Computed values

- KNa$_2$Sb (space group No. 225): PBEsol volume 28.4 A^3/atom